Simulation summary

Task: estimate the transition-state theory on optB88-vdW//r2SCAN+rVV10 result for the reaction NiCp2 → Ni(C5H5)* + C5H5* (NiCp2 = bis(cyclopentadienyl)nickel) at a full inhibitor layer of aniline (bound by aniline → C6H6N* + ½ H2; 4.5 per nm²) on clean TiN(100) (1.78 nm² surface unit cell, gas-phase pressure of 10 Pa) (remark: not checked against measurements; from a constrained structure, not a true saddle; its electronic state is in doubt; with estimated vibrations).
Answer: log10 of the surface reaction rate constant relative to the adsorbed state, k in s⁻¹, T = 250 °C -62.8

Q: What does optB88-vdW//r2SCAN+rVV10 give for the reaction O-H* + Hf(NMe2)4 → O-Hf(NMe2)3* + HNMe2 (Hf(NMe2)4 = tetrakis(dimethylamido)hafnium) at a full inhibitor layer of 1-hexyne (bound by BuCCH + OH* → C6H9* + H2O; 5.0 per nm²), less one molecule per cell, on a-HfO2 (6.7 OH/nm²) (cell footprint 1.19 nm²) (remark: not checked against measurements; a surface atom is drawn up, over an unknown barrier; one patch of a glass that a learned potential made)?
A: The energy change of reaction from isolated reactants to adsorbed products is -0.46 eV.

Q: What does transition-state theory on rev-vdW-DF2//r2SCAN+rVV10 give for the reaction O-H* + HfCp(NMe2)3 → O-Hf(C5H5)(NMe2)2* + HNMe2 (HfCp(NMe2)3 = (cyclopentadienyl)tris(dimethylamido)hafnium) at a full inhibitor layer of (dimethylamino)dimethyl(octyl)silane (bound by SiMe2(nOct)(NMe2) + H* → SiC10H23* + C2H7N; 2.8 per nm²) on amorphous SiO2 with 4.1 OH per nm² (1.45 nm² cell, gas at 10 Pa) (remark: not checked against measurements; from a constrained structure, not a true saddle; one patch of a glass that a learned potential made; the slab has a lower form; with estimated vibrations)?
A: The log10 of the surface reaction rate constant relative to the adsorbed state, k in s⁻¹, T = 250 °C is -39.3.

Task: estimate the r2SCAN+rVV10 result for the reaction [C8H17S]* + MoCl5 → Cl* + [C8H17S]MoCl4 at a full inhibitor layer of 1-octanethiol (bound by OctSH → C8H17S* + ½ H2; 6.1 per nm²) on bare (110) face of tungsten (cell footprint 1.48 nm²).
Answer: TS bond length of the reacting Mo–S pair 2.40 Å, TS bond length of the reacting Mo–Cl pair 2.77 Å, TS bond length of the reacting Cl–W pair 2.41 Å and TS bond length of the reacting S–W pair 3.11 Å